Computed values

- amorphous (Y<sub>2</sub>O<sub>3</sub>)<sub>0.351</sub>(ZrO<sub>2</sub>)<sub>0.649</sub>: r2SCAN with HSE06's shift (remark: a learned potential made the glass) calculated Tauc band gap 5.24 eV, index of refraction at 633 nm 2.077
- amorphous Ge13Sb8Se59S20: r2SCAN with HSE06's shift (remark: a learned potential made the glass) index of refraction at 1550 nm 2.512
- amorphous B<sub>0.7</sub>Si<sub>0.3</sub>O<sub>1.1</sub>N<sub>0.367</sub>: r2SCAN+rVV10 (remark: a learned potential made the glass) mass density (ρ) 2.152 g/cm³, E-modulus 57.5 GPa, ⟨CN_cation⟩ 3.27, bond length (mean) 1.491 angstrom, formation energy relative to the pure elements -2.17 eV/atom
- amorphous Ga<sub>17</sub>Se<sub>83</sub>: r2SCAN+rVV10 (remark: a learned potential made the glass) mass density (ρ) 4.444 g/cm³, E-modulus 18.0 GPa, ⟨CN⟩ 2.48, bond length (mean) 2.397 angstrom, formation energy relative to the pure elements -0.187 eV/atom
- amorphous Ge32Te53Se15: r2SCAN with HSE06's shift (remark: a learned potential made the glass) index of refraction at 1550 nm 4.076
- amorphous (HfO<sub>2</sub>)<sub>0.69</sub>(BaO)<sub>0.31</sub>: r2SCAN+rVV10 (remark: a learned potential made the glass) mass density (ρ) 7.863 g/cm³, E-modulus 94.8 GPa, ⟨CN_cation⟩ 6.55, bond length (mean) 2.348 angstrom, formation energy relative to the pure elements -3.62 eV/atom
- amorphous In<sub>11</sub>Ge<sub>40</sub>Te<sub>49</sub>: r2SCAN with HSE06's shift (remark: a learned potential made the glass) index of refraction at 1550 nm 4.679
- amorphous (Al<sub>2</sub>O<sub>3</sub>)<sub>0.69</sub>(Nb<sub>2</sub>O<sub>5</sub>)<sub>0.17</sub>(Sc<sub>2</sub>O<sub>3</sub>)<sub>0.14</sub>: r2SCAN with HSE06's shift (remark: a learned potential made the glass) calculated Tauc band gap 4.44 eV, index of refraction at 633 nm 1.889
- amorphous Al82Y18 oxide: r²SCAN (remark: a learned potential made the glass) static k value 9.98
- amorphous Hf<sub>0.87</sub>Zr<sub>0.13</sub>O<sub>1.825</sub>N<sub>0.117</sub>: r²SCAN (remark: a learned potential made the glass) static k value 20.0
- amorphous B48C37H15 at 2.484 g/cm³: r2SCAN+rVV10 (remark: a learned potential made the glass) E-modulus 358 GPa, ⟨CN⟩ 4.61, bond length (mean) 1.656 angstrom, formation energy relative to the pure elements 0.321 eV/atom, hydrostatic pressure 11 GPa
- amorphous Fe<sub>40</sub>Ni<sub>39</sub>B<sub>21</sub>: r²SCAN (remark: a learned potential made the glass) mass density (ρ) 7.827 g/cm³, ⟨CN⟩ 12.1, bond length (mean) 2.424 angstrom, formation energy relative to the pure elements -0.0310 eV/atom
- amorphous (ZnO)<sub>0.795</sub>(Ga<sub>2</sub>O<sub>3</sub>)<sub>0.169</sub>(In<sub>2</sub>O<sub>3</sub>)<sub>0.036</sub>: r²SCAN (remark: a learned potential made the glass) static k value 12.2
- amorphous In<sub>17</sub>Ge<sub>23</sub>Se<sub>60</sub>: r2SCAN with HSE06's shift (remark: a learned potential made the glass) index of refraction at 1550 nm 2.836
- amorphous (La<sub>2</sub>O<sub>3</sub>)<sub>0.333</sub>(TeO<sub>2</sub>)<sub>0.667</sub>: r²SCAN (remark: a learned potential made the glass) static k value 17.6
- amorphous (La<sub>2</sub>O<sub>3</sub>)<sub>0.481</sub>(ZrO<sub>2</sub>)<sub>0.4</sub>(HfO<sub>2</sub>)<sub>0.119</sub>: r2SCAN with HSE06's shift (remark: a learned potential made the glass) calculated Tauc band gap 5.24 eV, index of refraction at 633 nm 2.087